Calculated properties

SiC (P6₃/mmc) was studied in PBEsol, where its formation energy equals 0.44 eV per atom. In the lab, SiC (β, cubic, F-43m) shows a formation enthalpy of -65.3 kJ/mol, or -0.338 eV/atom (298 K).
ordered Cd₀.₅Hg₀.₅I₂ (P4̄m2) (-2.25% biaxial strain in the (001) plane, other dimensions held) was studied in PBE+D3, where its lowest optical phonon at the zone centre (negative if imaginary) equals 15.36 cm⁻¹.
CdZn3SeTe3 (P3m1) (at 3 GPa) was studied in PBEsol (remark: doubtful: the gap is so narrow that the bands may be inverted), where its electron effective mass equals 0.09 electron masses.
GeSi₂N₄ (Pm) (+3% biaxial strain in the (001) plane) was studied in HSE06@PBE, where its calculated smallest direct gap equals 4.993 eV.